Simulation summary

Within r2SCAN+rVV10, (1-ethyl-1,4-cyclohexadiene)(ethylbenzene)ruthenium adsorbed on bare (110) face of molybdenum (1.12 nm² supercell) (remark: crowded by its periodic images; the adsorbed molecule has a nearly broken bond) is found to have a shortest distance from the molecule's Ru to the surface's Mo of 2.43 Å, a shortest distance from the molecule's C to the surface's Mo of 2.17 Å, an elongation of the molecule's most stretched Ru-C bond on adsorption of 137 % and a net Bader charge of the adsorbed molecule of -1.72 e.